{"formula": "hydrolysis of the Zn–Te bond in the ZnTe cluster model Zn(OH)(H₂O)₂-TeH by H2O in aqueous solution", "case": "+3 explicit H2O, pure H2O, hydrolysis", "xc": "ωB97M-V/SMD//B3LYP-D4", "remark": "this method missed its lab check; the vibrations don't confirm a saddle; includes the metal's uptake of water; the metal may hold too few waters", "ΔE_elec(TS, Zn–Te cleavage) vs. separated reactants [kJ/mol]": -21.1}
{"formula": "the aqueous cleavage of the Sn-O bond of Sn(CH3)2(OH)-OSn(OH)2CH3 (a cluster model of a tin-oxo resist) by water", "case": "3 further explicit waters, in pure water, hydrolysis", "xc": "ωB97M-V/SMD//B3LYP-D4", "remark": "this method missed its lab check; no saddle was found, so a constrained structure stands in for it; includes the metal's uptake of water; the metal may hold too few waters; forms with a further bridge, which can be much lower, were left out", "ΔE_elec(TS, Sn–O cleavage) vs. separated reactants [kJ/mol]": -34.1}